[r2SCAN+D3(BJ)-ATM] orthorhombic Mg₂Rh in #63, Oᵢ×, supercell of 36 atoms, under magnesium-rich conditions (remark: doubtful: it includes the strain energy of another functional's geometry): formation energy E_f = -3.06 eV
[PET-OMat-S (machine-learned potential)] tetragonal In₅NP₄ in #82, N_P×, 30 atoms per supercell, pure elements as reference: formation energy E_f = 1.17 eV
[r2SCAN+rVV10] triclinic GaIn₃La₃ in #2, v_Ga×, 28 atoms per supercell, pure elements as reference: formation energy E_f = 2.09 eV
[DFT (PBEsol)] hexagonal GaO₂Pd in #194, v_Pd×, 32 atoms per supercell, pure elements as reference: formation energy E_f = 1.73 eV
[r2SCAN+SOC] trigonal Ag₃Au₂Y₃ in #157, Cᵢ×, 24 atoms per supercell, pure elements as reference (remark: doubtful: it includes the strain energy of another functional's geometry): formation energy E_f = 1.74 eV
[DFT-LDA] WMo2S3Se3 in P3m1, neutral Mo vacancy (next to 3 S and 3 Se), 36-atom cell, from the pure elements (remark: doubtful: it includes the strain energy of another functional's geometry): formation energy E_f = 5.99 eV
[DFT-LDA] tetragonal CoGaZr₄ in #124, Ga_Co×, 24 atoms per supercell, pure elements as reference (remark: doubtful: it includes the strain energy of another functional's geometry): formation energy E_f = -0.75 eV
[HSE06 hybrid DFT] tetragonal Pt₄Sr₃Zn₄ in #121, v_Sr×, 33 atoms per supercell, pure elements as reference (remark: doubtful: it includes the strain energy of another functional's geometry): formation energy E_f = 3.18 eV
[HSE06+D3(BJ)] triclinic Ga₈S₄SeTe₃ in #1, Teᵢ×, 32 atoms per supercell, pure elements as reference (remark: doubtful: it includes the strain energy of another functional's geometry): formation energy E_f = 1.57 eV
[PET-MAD-S 1.6 (machine-learned potential)] Ti4TaN4 in I4/m, neutral Ti vacancy, 36-atom cell, from the pure elements: formation energy E_f = 3.64 eV
[rev-vdW-DF2] orthorhombic ordered Si₀.₅Ge₀.₃₇₅Sn₀.₁₂₅ in #35, v_Sn×, 32 atoms per supercell, pure elements as reference (remark: doubtful: it includes the strain energy of another functional's geometry): formation energy E_f = 2.08 eV
[MACE-MPA-0 (machine-learned potential)] hexagonal CePbRh in #189, v_Rh× (next to 6 Ce and 3 Pb), 27 atoms per supercell, pure elements as reference: formation energy E_f = 1.70 eV